formula & symmetry & case & functional & remark & result \\
\hline
dimerized Si(100) (2×1) with a monolayer of F, one on each dimer atom & - & C atom (in C2H6N; bonded to 3 H and N; one of 2 alike) of reacted Ta(NMe2)5 (split into C8H24FN4Ta (with F from the slab, with no bond to the surface) and C2H6N (on Si)), adsorbed at a surface density of 0.85 × 10¹⁴ per cm² & r2SCAN+rVV10 & other products may be lower & shortest bond length C-H 1.09 Å; longest bond length C-H 1.10 Å; bond length C-N 1.45 Å; height above the adsorbate-free surface's top heavy atom 1.3 Å \\
clean diamond(001)-2×1 & - & neutral Al atom on C's site, 1.01 nm² cell & r2SCAN+rVV10 & its electronic state is in doubt & mean length of the Al atom's bonds to the host (in the ninth atomic layer) 2.10 Å \\
amorphous Ga-Zn-O with Ga:Zn = 1:1 & - & Zn atom (bonded to 4 O; 3.94 Å from the defect) at interstitial H (charge -1; as H on metal; nearest metals Zn at 1.6 Å, Zn at 2.0 Å, Zn at 3.2 Å, Ga at 3.2 Å and Zn at 3.5 Å) & LAK on r2SCAN geometries & such values missed their lab check; a learned potential made the glass; usually not the lowest form at this charge & quadrupole coupling C_Q of ⁶⁷Zn 19.5 MHz \\
adsorbate-free GaN(10-10) & - & ordered monolayer of the alcohol C8H18O (R-OH → RO* + H*, R = octyl, H* on a surface anion), molecules packed at 4.06 per nm², 2 to a cell & rev-vdW-DF2 & not checked against measurements & reaction energy per molecule (from the uncoated surface and the gas, negative if favourable) -3.01 eV; reaction energy per area (from the uncoated surface and the gas, negative if favourable) -12.2 eV/nm² \\
2H-MoSe₂ (space group P63/mmc) with Cl replacing 1.56% of the Se atoms (5.0×10²⁰ cm⁻³) & - & bulk layered, fixed cell of the undoped crystal (r2SCAN+rVV10), periodic neutral dopants, 3m site, SOC excluded & TASK on r2SCAN+rVV10 geometries & not checked against measurements; another form is close in energy, and other methods may prefer it; its carriers are neither clearly free nor bound & energy of the conduction valley at 0.25 of the way from K to H relative to the band edge (undoped host) 0.033 eV; depth of the valence valley at K below the valence band edge (undoped host) 0.330 eV; change on doping in the depth of the valence valley at K below the valence band edge -0.007 eV \\
reaction Ir(Me-amd)(CO)₂* → Ir(CH₃NC(CH₃)NCH₂)(CO)₂* + H* on Ir(111) precovered with 15.5 Zn per nm² & - & 1.61 nm² cell, Me-amd: N,N'-dimethylacetamidinate & rev-vdW-DF2 & - & C-H distance in the transition state (breaking bond) 2.57 Å; magnitude of the transition state's imaginary frequency (rigid slab) 360 cm-1; net Bader charge on the adsorbate in the transition state -0.93 e; zero-point correction to the forward barrier -0.19 eV \\
Ge₄SeS₃ & P-1 & Cl atom occupying a S lattice site (Cl_S), atomically ordered alloy, substitution at the 2i Wyckoff site, 3 neighbouring Ge atoms, average site–Ge distance 2.44 Å & r2SCAN+rVV10 with HSE06 band edges & this method missed its lab check & highest stable charge 1 e; lowest stable charge -1 e \\
amorphous oxide with a metal composition of In:Ga:Zn = 3:1:2 & - & O atom (of a hydroxyl; neighbours Zn at 2.14 Å (which has 4 O), In at 2.22 Å (6 O), Zn at 2.23 Å (5 O); H at 0.965 Å; 0.97 Å from the defect) at interstitial H (charge -1; as a hydroxyl; nearest metals Ga at 2.6 Å, In at 2.7 Å, In at 2.7 Å, Zn at 2.8 Å and Zn at 2.8 Å) & HSE06 on r2SCAN geometries & such values missed their lab check; a learned potential made the glass; metals trap two of the electrons, and in HSE06 such forms are almost never as stable as charge +1; includes a lasting rearrangement of the glass & quadrupole coupling C_Q of ¹⁷O -6.43 MHz; field-gradient asymmetry η 0.30 \\
gas-phase dissociative ionization e⁻ + La(NMe2)2(OH) → La(NMe2)(OH) + NMe2⁺ (rearranged) + 2 e⁻ & - & - & r2SCAN-D4//ωB97X-D3(BJ) & not checked against measurements & thermochemical threshold energy at 0 K 9.08 eV \\
amorphous In-Ga-Zn oxide (In:Ga:Zn = 5:1:3) & - & In atom (with a share of the trapped electrons; neighbours O at 2.20, 2.22, 2.23 and 2.25 Å; nearest metal In at 2.91 Å; 1.82 Å from the defect) at an O vacancy with one H 2.5 Å away (charge -1; as H on metal; the missing O was bonded to 2 In, 1 Ga and 1 Zn; the metals nearest to the vacant site are In at 1.8 Å, In at 1.9 Å, In at 2.7 Å, In at 3.3 Å and Ga at 3.6 Å) & HSE06 on r2SCAN geometries & such values missed their lab check, which had only other elements; a learned potential made the glass; it may ionize in a larger cell; metals trap two of the electrons, and in HSE06 such forms are almost never as stable as charge +1 & quadrupole coupling C_Q of ¹¹⁵In 250 MHz; field-gradient asymmetry η 0.69 \\
RuCl₂(CO)₃(a) → RuCl₂(CO)₂(a) + CO(a) on Ru(0001) precovered with 3.9 × 10¹⁴ CH₃/cm² & - & lateral cell area: 1.02 nm² & harmonic transition-state theory on RPBE//rev-vdW-DF2 & may be too fast, as any rise to the separated fragments isn't counted & log10 of the reaction probability per collision from the gas (300 °C, if the layer doesn't block it) 0.0 \\
zirconium mononitride & Fm-3m & tensile axis ∥ [111], all other σij = 0 & DFT-r2SCAN & - & volume change (at 15% tensile strain) 7.8 %; volume change (at 17.5% tensile strain) 9.5 % \\
C on Si's site with added H near the interface of pseudomorphic Si0.75Ge0.25 on Si(001) & - & 3.4 Å from interface 1 on the Si₀.₇₅Ge₀.₂₅ side & DFT-r2SCAN & one site in one model; not checked against measurements & passivation reaction energy (negative if exothermic) exchanging atoms with H2 molecules (Fermi level at mid-gap of Si0.75Ge0.25) 0.52 eV \\
polar orthorhombic (Pca21) HfO₂ with La on 6.25% of the cation sites and Nb on 6.25% of the cation sites & - & (001) film, -2% biaxial strain, Hf₂₈La₂Nb₂O₆₄ SQS cell, homogeneous polarization switching via the tetragonal phase & r2SCAN+rVV10 & this method missed its lab check; real films switch at far lower fields & intrinsic coercive field from the path's steepest slope (forward) 13.7 MV/cm; intrinsic coercive field from the path's steepest slope (backward) 14.8 MV/cm \\
the aqueous cleavage of the Si-Si bond of SiH(OSiH3)2-SiH3 (a cluster model of silicon's native oxide) by HF2⁻ with NH4⁺ & - & 3 further explicit waters, etchant at 1 mol/L, its parts already together, associative path & r2SCAN-D4/SMD//B3LYP-D4 & this method missed its lab check & Gibbs energy of the reactant complex relative to the separated reactants (25 °C) 38.5 kJ/mol; Gibbs energy of the first transition state relative to the separated reactants (Si-F forms and 2 H transfers, 25 °C) 49.2 kJ/mol; Gibbs energy of the intermediate relative to the separated reactants (adduct, 25 °C) 32.6 kJ/mol; Gibbs energy of the second transition state relative to the separated reactants (Si-Si breaks and 2 H transfers, 25 °C) 71.6 kJ/mol; Gibbs energy of the product complex relative to the separated reactants (25 °C) -110.5 kJ/mol \\
aluminum antimonide & - & C atom occupying an Al lattice site (C_Al), q = -1, no scattering by free electrons or holes & r2SCAN + T-matrix and Boltzmann transport & this method missed its lab check on dopants that give free carriers; the defect's scattering is probably a little low & lattice thermal conductivity at 300 K (1e17 defects/cm³) 62.7 W/(m K); lattice thermal conductivity at 300 K (1e18 defects/cm³) 62.0 W/(m K); lattice thermal conductivity at 300 K (1e19 defects/cm³) 55.9 W/(m K); lattice thermal conductivity at 300 K (1e20 defects/cm³) 31.7 W/(m K); lattice thermal conductivity at 300 K (1e21 defects/cm³) 10.3 W/(m K) \\
beta-gallium(III) oxide & C2/m & Mo atom occupying a Ga lattice site (Mo_Ga), tetrahedral Ga site, charge state +1, 2 unpaired electrons, free-carrier scattering excluded, 1×10²⁰ cm⁻³ defects, direction-averaged & r2SCAN + T-matrix and Boltzmann transport & this method missed its lab check on dopants that give free carriers; the defect's scattering is probably a little low; leaves out scattering by the defect's spin or reorientation; probably a little high, from the phonon mesh & reduction of the lattice thermal conductivity at 300 K 30 %; added thermal resistivity at 300 K 23 m K/kW \\
bare monoclinic-phase HfO₂(-111) & - & reaction N2H4 → NHNH2* + H* (dissociative adsorption), lateral cell size 1.31 nm² & HSE06-D3(BJ)//r2SCAN+rVV10 & r2SCAN+rVV10 missed its lab check on barriers; a higher saddle may lie on the way & activation barrier (from the adsorbed state) 0.77 eV; transition-state energy (relative to the separated reactants) -1.21 eV; reverse barrier 0.01 eV \\
α-quartz GeO2 & P3121 & F on O's site next to Hf on Ge's site, charge 0, spin 1/2, about C1 symmetry, nucleus: Hf with 3 O at 1.90 to 1.93 Å and 1 F at 1.97 Å, part of the defect, 3.17 Å from the atom with the most spin & DFT-HSE06 & this charge is never the stable one; the isotropic part lacks core polarization & principal ¹⁷⁷Hf hyperfine value (smallest in size) 39.8 MHz; principal ¹⁷⁷Hf hyperfine value (middle in size) 39.9 MHz; principal ¹⁷⁷Hf hyperfine value (largest in size) 54.7 MHz \\
Mg/V co-substituted wurtzite AlN with cation-site fractions of 8.33% Mg and 4.17% V & - & cell relaxed to zero stress, single Al₄₂Mg₄V₂N₄₈ SQS, all units switched together via the layered hexagonal phase & DFT (LDA) & not checked against measurements & switching barrier 145.0 meV per formula unit; energy of the reversed state relative to the start, with the dopants left in place 4.3 meV per formula unit; spontaneous polarization (half the charge switched along c) 132.5 μC/cm² \\
the reaction TiI4* → TiI3* + I* on Al-terminated γ-TiAl(110) precovered with 3.7 CH3CH(CH2)CH3 per nm² & - & 1.37 nm² cell & harmonic transition-state theory on optB88-vdW//rev-vdW-DF2 & the same calculation in rev-vdW-DF2 missed its lab check on clean surfaces' barriers; the surface itself rearranges; the layer rearranges into a higher form than its reference, and a lower one may exist; may include a further rebuilding of the surface; may be too fast, as any rise to the separated fragments isn't counted; DFT didn't follow the whole path & log10 of the reaction probability per collision from the gas (300 °C, if the layer doesn't block it) -11.2 \\
metal-ferroelectric-metal stack of (111)-oriented Pca2_1 Hf₀.₅Zr₀.₅O₂ and Rh(111) electrodes at zero bias & - & 6 cation planes thick, ordered alloy, fcc Rh strained to fit the film, abrupt single-domain model, polarization counted from cubic fluorite, polarized from bottom to top, with one O vacancy just above cation plane 1 from the bottom (by its place in the cubic fluorite), on a site that is fourfold in the bulk, one per 45 Å², neutral cell & r2SCAN+rVV10 & not checked against measurements; includes a local reversal of the film's polarization & vacancy formation energy (relative to O2 at 0 K, uncorrected) 4.31 eV \\
aluminum nitride & - & Zn-Ca pair (Zn_Al–Ca_Al), lowest-energy structure taken separately for each charge & DD-r2SCAN & not checked against measurements & lowest principal value of the elastic dipole (positive if it expands the crystal) (charge -1, Fermi level at the valence band top) 11.4 eV; middle principal value of the elastic dipole (positive if it expands the crystal) (charge -1, Fermi level at the valence band top) 27.9 eV; highest principal value of the elastic dipole (positive if it expands the crystal) (charge -1, Fermi level at the valence band top) 28.0 eV \\
cubic Y2O3 & Ia-3 & Al on Y's site next to F on O's site, charge 0, C1 symmetry, local vibrational mode: the 2nd highest of 2, mostly of atoms other than the defect's Al and F & RPBE at r2SCAN's lattice & its lab check passed, but had no case like this; may lie within the host's longitudinal optical band & harmonic wavenumber 625 cm-1 \\
amorphous LaAlO3 & - & reaction La-O + H2 → La-H + H-O of one molecule with one La-O bond, at one 2.22 Å bond picked for a low product, with the attacked La bonded to 6 O, and the leaving O to 3 La at angles of 118° and 127° to the bond & PBE0-D3(BJ) on r2SCAN+rVV10 geometries & the same calculation in r2SCAN+rVV10 missed its lab check on reaction energies; a learned potential made the glass; the search is unsure in glasses with a metal; the attacked bond doesn't fully break & reaction energy (from the free gas and the empty glass, negative if favourable) -0.43 eV \\
4H-silicon carbide & - & Mg-C pair (Mg_Si–C_Si), 4H polytype, charge +1, spin 3/2, on the hexagonal site of Si and the quasi-cubic site of Si, about Cs symmetry, nucleus: C with 3 Si at 1.85 to 1.87 Å, with the most spin & DD-PBE0 on HSE06 geometries & - & isotropic ¹³C hyperfine coupling a 33.5 MHz; axial ¹³C hyperfine coupling b (A∥ = a + 2b) 19.4 MHz; net spin on the atom (in its Voronoi cell) 0.708 electrons \\
hydroxylated α-Al₂O₃(0001) with a bridging OH density of 15.3 nm⁻² & - & band of the symmetric Ru-C stretch of C bonded to O and Ru (mixed with the skeletal bend at C bonded to O and Ru; one mode per cell) at the reacting site after the step Ru(chd)(CO)3 → Ru(chd)(CO)2* + CO (chd = 1,3-cyclohexadiene), A_cell = 1.4 nm² & DFT-PBEsol & the product may have lower forms & mean length of the stretching bonds 1.868 Å \\
orthorhombic (Pca2_1) Hf₀.₅Zr₀.₅O₂(001) ferroelectric capacitor with Mo(110) electrodes at zero bias & - & 8 cation planes thick, ordered alloy, bcc Mo strained to fit the film, single domain, polarization counted from cubic fluorite, with Sn in place of all the outermost cations at its top interface, polarized away from the top interface & LDA on r2SCAN+rVV10 geometries & not checked against measurements; an interface reacted & out-of-plane electric field in the film (negative if it opposes the polarization) -5.0 MV/cm \\
protonolysis reaction RuCl₂(CO)₃(g) + N₂H₄(g) → Ru(NH₂NH)Cl(CO)₃(g) + HCl(g) & - & - & CCSD(T)//ωB97X-D3(BJ) & the same calculation in ωB97M-V missed its lab check on activation energies; its basis overbinds saddles with such heavy atoms, so the barrier is probably too low & transition-state enthalpy at 298 K (relative to the separated reactants, singlet path, step 1 of 2) -28.4 kJ/mol \\
germanium & - & S-In pair (S_Ge–In_Ge), at the measured lattice, charge 0, spin 1/2, about C3v symmetry, nucleus: Ge with 4 Ge at 2.45 to 2.46 Å, 9.8 Å from the atom with the most spin, mean of 3 alike & PBEsol on HSE06 geometries & the cell is far too small for this state; sensitive to the k-mesh; rough, as it's sensitive to the k-mesh; the isotropic part lacks core polarization & isotropic ⁷³Ge hyperfine coupling a -8.60 MHz; axial ⁷³Ge hyperfine coupling b (A∥ = a + 2b) -0.11 MHz \\
bare CoSi2(111), ending in a Si-Co-Si trilayer & - & ordered monolayer of the thiol C6H6S (R-SH → RS* + ½ H2, R = phenyl) & rev-vdW-DF2 & this kind of calculation missed its lab check & packing density with the lowest energy per molecule (out of 3.28 and 4.1) 3.28 molecules/nm² \\
gas-phase ligand exchange Cu(iPr-amd) + SiH2Cl2 → CuCl + SiH2ClN(C(CH3)(NCH(CH3)2))(CH(CH3)2) & - & iPr-amd: N,N'-diisopropylacetamidinate & ωB97X-D3(BJ) & - & reaction entropy at 298 K and 1 bar -17.1 J/(mol K) \\